- zinc-blende InP (F-43m), vacancy of In, charge 0, spin 1/2, about Cs symmetry: PBEsol on HSE06 geometries (remark: a lower, rearranged state exists; the state is in doubt) net spin on all the In atoms 0.60 electrons, net spin on all the P atoms 0.40 electrons
- bixbyite In₂O₃, vacancy on the In sublattice, net charge +2, electron spin 3/2, host In site with 6 bonds to O averaging 2.19 Å, symmetry close to C2: r²SCAN on HSE06 geometries (remark: a lower, rearranged state exists; the state is in doubt; the ground state is unsure) net spin on all the In atoms -0.05 electrons, net spin on all the O atoms 3.05 electrons